DFT results

- bare Mo(110) surface versus a methylated amorphous SiO2 surface used to model SiOCH, with 2.8 Si-CH3 and 1.4 OH per nm², initial uptake of Mo(C6H6)2 with no inhibitor, 10 Pa precursor partial pressure: transition-state theory on optB88-vdW//r2SCAN+rVV10 (no better than guessing on published processes) (remark: r2SCAN+rVV10 missed its lab check on sticking probabilities; first steps on ideal surfaces, not a film's selectivity; one patch of a glass that a learned potential made; the limits are for a further step that takes 1 s or no time; the slab may have a lower form; this approach missed its lab check on selectivity; uptake on Mo(110) may be too high; uptake on SiOCH may be too low) lower limit of log10 of the uptake rate on Mo(110) over that on SiOCH (250 °C) 9.0, lower limit of log10 of the uptake rate on Mo(110) over that on SiOCH (350 °C) 8.3, upper limit of log10 of the uptake rate on Mo(110) over that on SiOCH (250 °C) 11.8, upper limit of log10 of the uptake rate on Mo(110) over that on SiOCH (350 °C) 12.7